compound  case  theory  remark  A$_{iso}$(¹⁷⁷Hf) [MHz]  ¹⁷⁷Hf dipolar HFC A$_{dip}$ (A∥ = A$_{iso}$ + 2A_dip) [MHz]
monoclinic hafnium dioxide  Zr-Ti pair (Zr$_{\mathrm{Hf}}$–Ti$_{\mathrm{Hf}}$), charge +1, spin 1/2, about C1 symmetry, nucleus: Hf with 7 O at 2.03 to 2.27 Å, 2.27 Å from the atom with the most spin  HSE06  hardly checked against measurements for such a metal; the isotropic part lacks core polarization  -12.6  -0.61